First-principles data

formula, space group, theory, remark, mixing enthalpy with respect to C2/m KAg3Se2 and C2/m KNa3Se2 [meV/atom]
KNaAg2Se2, Cm, SevenNet-0 (machine-learned potential), doubtful: the cell and its end members may not have kept one structure, -19.32